First-principles data

r²SCAN + T-matrix and Boltzmann transport gives a gadolinium-for-zinc substitution in IGZO (ZnInGaO$_4$) (R3m, No. 160) (ordered model, charge +1, no free-carrier scattering, 1e20 defects/cm³) (remark: this method missed its lab check on dopants that give free carriers; the defect's scattering is probably a little low; the real, disordered material conducts heat much less well) a mean phonon-defect scattering rate from the force-constant change alone (0.5 THz) of 0.096 ns⁻¹, a mean phonon-defect scattering rate from the force-constant change alone (1 THz) of 1.6 ns⁻¹, a mean phonon-defect scattering rate from the force-constant change alone (1.5 THz) of 15 ns⁻¹, a mean phonon-defect scattering rate from the force-constant change alone (2 THz) of 21 ns⁻¹, a mean phonon-defect scattering rate from the force-constant change alone (3 THz) of 61 ns⁻¹ and a mean phonon-defect scattering rate from the force-constant change alone (4 THz) of 22 ns⁻¹.

PBEsol ΔSCF on r²SCAN+rVV10 geometries predicts that a C atom (in a molecule with no bond to the surface; bonded to 2 H and 2 C) of intact adsorbed (3-aminopropyl)triethoxysilane on β-Si$_3$N$_4$ (0001) facet functionalized with NH$_2$ at 6.0/nm² and NH at 6.0/nm² (coverage 0.67 per nm²) (remark: its lab check passed, but had no case like this) has a core-level C 1s binding energy (from the vacuum level of the adsorbate-free surface, calibrated to one measured line) of 289.36 eV.